Calculated properties

## gas-phase dissociative ionization e⁻ + ReO(NMe2) → Re(NMe2) + O⁺ + 2 e⁻
B2GP-PLYP-D3(BJ)//ωB97X-D3(BJ) results
remark: not checked against measurements
0 K thermochemical threshold energy: 20.78 eV

## e + TaH2Cl → Cl + TaH2+ + 2e (dissociative ionization, gas phase)
CCSD(T)//ωB97X-D3(BJ) results
remark: not checked against measurements
0 K thermochemical threshold energy: 12.60 eV

## dissociative electron ionisation of isolated Mo(CO)4(OH2) (products: Mo(CO)4, H2O⁺, 2 e⁻)
r2SCAN-D4//ωB97X-D3(BJ) results
remark: not checked against measurements
0 K thermochemical threshold energy: 13.30 eV

## dissociative electron attachment to gas-phase MnCl yielding Cl⁻ and Mn
ωB97M-V//ωB97X-D3(BJ) results
remark: not checked against measurements
0 K thermochemical threshold energy: -0.26 eV

## gas-phase dissociative electron attachment e⁻ + n-C3F7 → C2F5 + CF2⁻, parent molecule: heptafluoropropyl radical
ωB97M-V//ωB97X-D3(BJ) results
remark: not checked against measurements
0 K thermochemical threshold energy: 2.07 eV

## I⁻ production by DEA to gas-phase VI4 with VI3 as the neutral fragment
PBE0-D3(BJ)//ωB97X-D3(BJ) results
remark: not checked against measurements
0 K thermochemical threshold energy: -1.18 eV

## gas-phase dissociative electron attachment e⁻ + ScEtCl2 → ScEtCl⁻ + Cl
B2GP-PLYP-D3(BJ)//ωB97X-D3(BJ) results
remark: not checked against measurements
0 K thermochemical threshold energy: 4.45 eV

## gas-phase DEA channel IrF3(OH) + e⁻ → IrF3 + OH⁻
r2SCAN-D4//ωB97X-D3(BJ) results
remark: not checked against measurements
0 K thermochemical threshold energy: 1.96 eV

## the gas-phase dissociative ionization e⁻ + InMe(NHMe) → InMe + NHMe⁺ (rearranged) + 2 e⁻
B2GP-PLYP-D3(BJ)//ωB97X-D3(BJ) results
remark: not checked against measurements
0 K thermochemical threshold energy: 7.25 eV

## gas-phase reaction e + TeOF4 → TeOF3 + F⁺ + 2e
B2GP-PLYP-D3(BJ)//ωB97X-D3(BJ) results
remark: not checked against measurements
0 K thermochemical threshold energy: 20.53 eV

## electron-attachment-induced fragmentation of vapor-phase CH2FBr into CH2F⁻ and neutral Br
CCSD(T)//ωB97X-D3(BJ) results
remark: not checked against measurements
0 K thermochemical threshold energy: 2.71 eV

## e + GeF3(OH) → F + GeF2(OH)+ + 2e (dissociative ionization, gas phase)
CCSD(T)//ωB97X-D3(BJ) results
remark: not checked against measurements
0 K thermochemical threshold energy: 14.63 eV

## the gas-phase dissociative ionization e⁻ + NbOF2 → NbF2⁺ + O + 2 e⁻
CCSD(T)//ωB97X-D3(BJ) results
remark: not checked against measurements; some of this molecule's thresholds have a large triples correction
0 K thermochemical threshold energy: 15.49 eV

## the gas-phase dissociative electron attachment e⁻ + Mo(NMe2)4 → Mo(NMe2)3 + NMe2⁻
ωB97M-V//ωB97X-D3(BJ) results
remark: not checked against measurements
0 K thermochemical threshold energy: 2.50 eV

## gas-phase dissociative ionization e⁻ + RuMe → Ru⁺ + CH3 + 2 e⁻
ωB97M-V//ωB97X-D3(BJ) results
remark: not checked against measurements; an atom's spin-orbit lowering may be too small
0 K thermochemical threshold energy: 9.23 eV

## gas-phase dissociative electron attachment e⁻ + GeCl3(OSiMe3) → GeCl3 + OSiMe3⁻
B2GP-PLYP-D3(BJ)//ωB97X-D3(BJ) results
remark: not checked against measurements
0 K thermochemical threshold energy: 1.60 eV

## gas-phase dissociative ionization e⁻ + AlMe2(NSi2H6) → AlMe2 + NSi2H6⁺ (rearranged) + 2 e⁻
ωB97M-V//ωB97X-D3(BJ) results
remark: not checked against measurements
0 K thermochemical threshold energy: 10.78 eV

## the gas-phase dissociative ionization e⁻ + ZrCl4(NHMe2) → ZrCl4 + HNMe2⁺ + 2 e⁻
PBE0-D3(BJ)//ωB97X-D3(BJ) results
remark: not checked against measurements
0 K thermochemical threshold energy: 9.10 eV

## the gas-phase dissociative ionization e⁻ + Rh(MeCp)2 → Rh(MeCp) + MeCp⁺ + 2 e⁻
B2GP-PLYP-D3(BJ)//ωB97X-D3(BJ) results
remark: not checked against measurements; a ground state's spin is unsure
0 K thermochemical threshold energy: 12.09 eV

## gas-phase ion-pair formation e⁻ + MoCp(allyl)(CO)2 → MoCp(CO)2⁺ + allyl⁻ + e⁻
ωB97M-V//ωB97X-D3(BJ) results
remark: not checked against measurements; a ground state's spin is unsure
0 K thermochemical threshold energy: 9.66 eV

## polar dissociation of an isolated MoO2Cl(NH2) molecule to MoO2(NH2)⁺ and Cl⁻ by electron impact
PBE0-D3(BJ)//ωB97X-D3(BJ) results
remark: not checked against measurements
0 K thermochemical threshold energy: 9.29 eV

## gas-phase dissociative electron attachment e⁻ + Si(OMe)3(OEt) → Si(OMe)2(OEt)⁻ + OCH3
ωB97M-V//ωB97X-D3(BJ) results
remark: not checked against measurements
0 K thermochemical threshold energy: 3.81 eV

## gas-phase dissociative ionization e⁻ + GeMe4 → GeMe3⁺ + CH3 + 2 e⁻
r2SCAN-D4//ωB97X-D3(BJ) results
remark: not checked against measurements
0 K thermochemical threshold energy: 9.53 eV

## gas-phase reaction e + ZnHBr → ZnH + Br⁺ + 2e
ωB97M-V//ωB97X-D3(BJ) results
remark: not checked against measurements
0 K thermochemical threshold energy: 15.72 eV

## electron-attachment-induced fragmentation of vapor-phase RuOBr3 into RuOBr2⁻ and neutral Br
PBE0-D3(BJ)//ωB97X-D3(BJ) results
remark: not checked against measurements
0 K thermochemical threshold energy: -0.98 eV

## e + MoFCl → Cl + MoF+ + 2e (dissociative ionization, gas phase)
r2SCAN-D4//ωB97X-D3(BJ) results
remark: not checked against measurements
0 K thermochemical threshold energy: 12.33 eV

## the gas-phase ion-pair formation e⁻ + In(O)Me → InO⁻ + CH3⁺ + e⁻
r2SCAN-D4//ωB97X-D3(BJ) results
remark: not checked against measurements
0 K thermochemical threshold energy: 10.06 eV

## the gas-phase ion-pair formation e⁻ + TiCl(OMe)2 → TiCl(OMe)⁺ + OCH3⁻ + e⁻
B2GP-PLYP-D3(BJ)//ωB97X-D3(BJ) results
remark: not checked against measurements
0 K thermochemical threshold energy: 10.26 eV

## e + RuOBr2 → O + RuBr2+ + 2e (dissociative ionization, gas phase)
PBE0-D3(BJ)//ωB97X-D3(BJ) results
remark: not checked against measurements; a ground state's spin is unsure
0 K thermochemical threshold energy: 13.36 eV

## electron-attachment-induced fragmentation of an isolated Pd(O2CH)2 molecule into isomerized Pd(O2CH)⁻ and O2CH
ωB97M-V//ωB97X-D3(BJ) results
remark: not checked against measurements
0 K thermochemical threshold energy: 1.77 eV

## gas-phase dissociative electron attachment e⁻ + AlH2Et → AlHEt + H⁻
PBE0-D3(BJ)//ωB97X-D3(BJ) results
remark: not checked against measurements
0 K thermochemical threshold energy: 2.79 eV

## the gas-phase dissociative ionization e⁻ + AsCl2(SMe) → AsCl2⁺ + SMe + 2 e⁻
PBE0-D3(BJ)//ωB97X-D3(BJ) results
remark: not checked against measurements
0 K thermochemical threshold energy: 11.14 eV